crystal & symmetry & theory & result \\
\hline
tetragonal YGa$_{2}$Ge & P4/mmm & r2SCAN meta-GGA & V$_{zz}$ at the Ge nucleus 14.6 ×10²¹ V/m²; EFG asymmetry parameter η at the Ge site 0.00; magnitude of C$_{Q}$(Ge) 69.0 MHz; Ge NQR frequency ν$_{NQR}$ (highest line) 11.5 MHz \\
monoclinic TlBiBr$_{4}$ & C2/c & r²SCAN+rVV10 & V$_{zz}$ at the Tl nucleus 5.47 ×10²¹ V/m²; EFG asymmetry parameter η at the Tl site 0.92; V$_{zz}$ at the Bi nucleus -2.82 ×10²¹ V/m²; EFG asymmetry parameter η at the Bi site 0.95; magnitude of C$_{Q}$(Bi) 28.8 MHz; Bi NQR frequency ν$_{NQR}$ (highest line) 4.43 MHz \\
tetragonal BaAg$_{2}$In$_{2}$ & I4/mmm & r2SCAN meta-GGA & V$_{zz}$ at the Ba nucleus -1.06 ×10²¹ V/m²; EFG asymmetry parameter η at the Ba site 0.00; magnitude of C$_{Q}$(Ba) 6.03 MHz; Ba NQR frequency ν$_{NQR}$ (highest line) 3.02 MHz; V$_{zz}$ at the Ag nucleus 7.25 ×10²¹ V/m²; EFG asymmetry parameter η at the Ag site 0.00 \\
orthorhombic Rb$_{2}$PbBr$_{3}$Cl & Immm & r²SCAN+rVV10 & V$_{zz}$ at the Rb nucleus -1.98 ×10²¹ V/m²; EFG asymmetry parameter η at the Rb site 0.20; magnitude of C$_{Q}$(Rb) 6.39 MHz; Rb NQR frequency ν$_{NQR}$ (highest line) 3.21 MHz; V$_{zz}$ at the Pb nucleus -6.26 ×10²¹ V/m²; EFG asymmetry parameter η at the Pb site 0.72 \\
Sc5ZrSb6 & C2/m & r²SCAN+rVV10 & V$_{zz}$ at the Zr nucleus 0.21 ×10²¹ V/m²; EFG asymmetry parameter η at the Zr site 0.53; magnitude of C$_{Q}$(Zr) 0.895 MHz; Zr NQR frequency ν$_{NQR}$ (highest line) 0.256 MHz \\
orthorhombic InVO$_{4}$ & Pnc2 & r2SCAN meta-GGA & V$_{zz}$ at the In nucleus -4.72 ×10²¹ V/m²; EFG asymmetry parameter η at the In site 0.08; magnitude of C$_{Q}$(In) 88.1 MHz; In NQR frequency ν$_{NQR}$ (highest line) 14.7 MHz; V$_{zz}$ at the V nucleus -7.69 ×10²¹ V/m²; EFG asymmetry parameter η at the V site 0.72 \\
monoclinic As$_{2}$TeSe$_{2}$ & C2/m & r²SCAN+rVV10 & V$_{zz}$ at the Te nucleus -46.6 ×10²¹ V/m²; EFG asymmetry parameter η at the Te site 0.33 \\
tetragonal Mn$_{2}$WGe & I4/mmm & r2SCAN meta-GGA & V$_{zz}$ at the Ge nucleus 9.72 ×10²¹ V/m²; EFG asymmetry parameter η at the Ge site 0.00; magnitude of C$_{Q}$(Ge) 46.1 MHz; Ge NQR frequency ν$_{NQR}$ (highest line) 7.68 MHz \\
CsInSn2F8 & P-1 & r2SCAN meta-GGA & V$_{zz}$ at the Cs nucleus 13.6 ×10²¹ V/m²; EFG asymmetry parameter η at the Cs site 0.89; magnitude of C$_{Q}$(Cs) 1.13 MHz; Cs NQR frequency ν$_{NQR}$ (highest line) 0.222 MHz; V$_{zz}$ at the In nucleus 6.14 ×10²¹ V/m²; EFG asymmetry parameter η at the In site 0.60 \\
orthorhombic KAg$_{2}$TaSe$_{4}$ & Ama2 & r²SCAN+rVV10 & V$_{zz}$ at the K nucleus -0.93 ×10²¹ V/m²; EFG asymmetry parameter η at the K site 0.63; magnitude of C$_{Q}$(K) 1.36 MHz; K NQR frequency ν$_{NQR}$ (highest line) 0.722 MHz; V$_{zz}$ at the Ta nucleus -4.51 ×10²¹ V/m²; EFG asymmetry parameter η at the Ta site 0.10 \\
quadruple perovskite EuCu$_{3}$Mn$_{4}$O$_{12}$ & - & r²SCAN+U & V$_{zz}$ at the Cu nucleus -9.90 ×10²¹ V/m²; EFG asymmetry parameter η at the Cu site 0.19; magnitude of C$_{Q}$(Cu) 52.6 MHz; Cu NQR frequency ν$_{NQR}$ (highest line) 26.5 MHz; V$_{zz}$ at the Mn nucleus -1.11 ×10²¹ V/m²; EFG asymmetry parameter η at the Mn site 0.24 \\
tetragonal YTaGa & P4/nmm & r2SCAN meta-GGA & V$_{zz}$ at the Y nucleus -3.67 ×10²¹ V/m²; EFG asymmetry parameter η at the Y site 0.00; V$_{zz}$ at the Ta nucleus -2.07 ×10²¹ V/m²; EFG asymmetry parameter η at the Ta site 0.00; magnitude of C$_{Q}$(Ta) 159 MHz; Ta NQR frequency ν$_{NQR}$ (highest line) 34.0 MHz \\